We ran LAK on r2SCAN geometries on an In atom (bonded to 6 O; 2.58 Å from the defect) at interstitial H (charge +1; as a hydroxyl; nearest metals Zn at 2.3 Å, In at 2.6 Å, Ga at 2.6 Å, Zn at 2.7 Å and In at 3.0 Å) in a-InGaZnO4 obtained at a quenching rate of 270 K ps⁻¹ (remark: such values missed their lab check, which had only other elements; a learned potential made the glass; the sign means little, as η is near 1) and found that its ¹¹⁵In nuclear quadrupole coupling constant (C_Q) is -197 MHz.